Computed values

PBE+D3(BJ) gives InNbP2I2 (space group P2/m, no. 10) (external pressure of 4.5 GPa) a lattice constant a of 5.832 Å, a lattice constant b of 3.648 Å, a lattice constant c of 6.743 Å, a density of 6.185 g/cm³, a mean distance to the nearest neighbour of 2.583 Å and a shortest distance from Nb to its first shell of neighbours of 2.426 Å.
GGA-PBEsol gives NiCoO2 (space group R-3m, no. 166) a mean Fermi velocity of 2.185 10⁵ m/s.